With DFT-LDA, we obtain for Cs2ZrBr5I (I4mm) a ⟨ε_∞⟩ of 3.647, a directionally averaged long-wavelength refractive index of 1.910 and a n_e − n_o of 0.041.

With HSE03, we obtain for ordered ZnPbAs0.5PSb0.5 (C2, No. 5) a volume of 27 Å^3/atom.

With r2SCAN meta-GGA, we obtain for LuSeF (P4/nmm, No. 129) a calculated density of 8.991 g cm⁻³, a mean nearest-neighbor separation of 2.567 angstrom, an a-axis lattice constant of 3.785 angstrom, a lattice constant c of 7.036 angstrom and an avg. NN distance at the Lu site (4 neighbors) of 2.425 angstrom.

With MS-B86bl, we obtain for ordered Sc0.5In0.5N (P3m1, No. 156) (under uniaxial strain of -3% in the [1-100] direction) an E(ε) − E(0) of 5.343 meV atom⁻¹ and a uniaxial stress σ (positive in tension) of -3.683 GPa.

Calculations on KSr4 (R-3m, No. 166) with HSE06 hybrid DFT (remark: without LO-TO splitting) yield a top zone-centre optical mode of 97 cm-1.

Calculations on LuNbO4 (P4/nbm, No. 125) with DFT (PBEsol) yield a volume of 12 Å^3/atom.

Calculations on PdGaO2 (P63/mmc, No. 194) with AM05 yield a D(E) averaged from about 0.2 eV below to about 0.2 eV above E_F of 0.124 states/eV per atom.

Calculations on PdAuNiSn2 (P3m1) (+0.5% biaxial strain in the (10-10) plane) with optB88-vdW yield a D(E) averaged from about 0.2 eV below to about 0.2 eV above E_F of 0.415 states/eV per atom, an E(ε) − E(0) of 0.190 meV atom⁻¹ and a mean biaxial stress (tension positive) of 0.478 GPa.